DFT results

We ran DFT-r2SCAN on the (10-10) face of Ca1 Sb1 (No. 194) (film thickness 4.1 Å) and found that its work function is 3.0 eV.

When the (11-20) face of C1 Sc1 Sn1 Zr1 (No. 186) (film thickness 8.3 Å) is calculated with DFT-HSE06, the work function is 3.3 eV.

When the (10-10) face of In1 La1 Pd1 (No. 189) (film thickness 19.7 Å) is calculated with optPBE-vdW, the work function is 3.1 eV.

When the (10-10) face of Pd5 Zn1 (No. 189) (film thickness 16.3 Å) is calculated with DFT-PBEsol, the density of states within about 0.2 eV of the Fermi level is 1.537 states/eV per atom.

We ran DFT-PBEsol on half-Heusler TiPtGe (F-43m) and found that its volume is 17 Å³ per atom.

When neutral antisite Sb on the As sublattice (site 2 of 2) in As2 Ga6 P1 Sb3 (No. 8) (36 atoms/cell) is calculated with PBEsol0, the calculated widest gap near the Fermi level is 1.370 eV and the calculated gap between filled and empty levels is 1.370 eV.

We ran rVV10 on the (010) face of C2 Ni1 Pu1 (No. 38) (film thickness 9.0 Å) and found that its density of states within about 0.2 eV of the Fermi level is 1.350 states/eV per atom, its spin polarisation near the Fermi level is 68.06 % and its largest spin moment on one atom is 4.572 μB.

We ran PBEsol+SOC on Cr3 Mo3 P4 Zr1 (No. 187) and found that its density of states within about 0.4 eV of the Fermi level is 0.898 states/eV per atom, its largest spin moment on one atom is 0.487 μB and its largest orbital moment on one atom, in size is 0.002 μB.

We ran DFT-r2SCAN on Al incorporated on the Ga sublattice in Ga1 Ir2 Ni5 (No. 69) (1 of 4 replaced) and found that its density of states within about 0.4 eV of the Fermi level is 1.273 states/eV per atom.

When P incorporated on the Se sublattice in Se1 Te1 W1 (No. 59) (1 of 8 replaced) is calculated with rVV10, the substitution energy is 0.9 eV.

When the (001) surface of Nb2W (I4/mmm) (19.4 Å film) is calculated with DFT (LDA) (remark: doubtful: it includes the strain energy of another functional's geometry), the surface energy is 2.9 J/m².

We ran DFT-r2SCAN on a neutral La vacancy in La2Au4GaSi3 (P-4m2) (30-atom cell, from the pure elements) and found that its formation energy is 4.6 eV.